7-layer MoSe2 slab with the stacking sequence AbA-BcB-CaC-AbA-BcB-CaC-AbA, bottom-up stacking notation, uppercase anions by rev-vdW-DF2 with spin-orbit coupling (remark: not checked against measurements) → share of the valence band maximum on layer 6 from the bottom 50 %, share of the valence band maximum on layer 7 from the bottom 20 %, conduction band minimum relative to the vacuum above (at 0.56 of the way from Γ to K) -4.559 eV, share of the conduction band minimum on layer 1 from the bottom 26 %, share of the conduction band minimum on layer 2 from the bottom 39 %, share of the conduction band minimum on layer 3 from the bottom 24 %